With DFT-PBEsol, we obtain for Ga₂Al₂N₃P (space group No. 160) ((0001)-plane biaxial strain: -1%) a cell volume per atom of 13 Å^3/atom. With DFT-PBEsol, we obtain for Mn₂Fe₃Ni₂ (space group No. 107) (remark: doubtful; without LO-TO splitting) an ω_max(Γ) of 318 cm^-1. Calculations on V₅Ru₄Pt (space group No. 123) with PET-OMat-S (machine-learned potential) yield a cell volume per atom of 14 Å^3/atom. Calculations on MoSeTe (space group Pm) with MS1 yield a near-Fermi-level density of states (DOS, window half-width ≈ 0.4 eV) of 0.278 states/eV per atom. With PET-OMat-S (machine-learned potential), we obtain for Pb₃ZnSe₄ (space group No. 215) a heat of formation of -0.4 eV atom⁻¹. With DFT (LDA), we obtain for alpha-oxygen (O) a cell volume per atom of 15 Å^3/atom. Calculations on Co₃As (space group No. 223) with HISS yield a near-Fermi-level density of states (DOS, window half-width ≈ 0.2 eV) of 0.178 states/eV per atom, a degree of spin polarisation around EF of -76.05 % and a largest local spin magnetic moment μ_spin of 2.086 Bohr magnetons. Calculations on MoMnIr₆ (space group No. 187) with DFT-r2SCAN (remark: not the ground state) yield a heat of formation of -0.3 eV atom⁻¹. Calculations on digadolinium carbide (Gd₂C) (space group No. 166) with DFT-r2SCAN yield a near-Fermi-level density of states (DOS, window half-width ≈ 0.2 eV) of 0.419 states/eV per atom, a mean Fermi speed of 3.428 10⁵ m/s, a degree of spin polarisation around EF of 5.41 % and a largest local spin magnetic moment μ_spin of 7.176 Bohr magnetons. With DFT-r2SCAN, we obtain for Ba₃ZnP₂O (space group No. 123) (external pressure of 4.5 GPa) a directionally averaged hole effective mass (harmonic mean) of 0.329 m_e. Calculations on AgPt₇ (space group No. 166) with DFT-PBEsol yield a cell volume per atom of 15 Å^3/atom. Calculations on HfV3Pb2C2 (space group P3m1) with DFT (LDA) yield a near-Fermi-level density of states (DOS, window half-width ≈ 0.2 eV) of 0.596 states/eV per atom.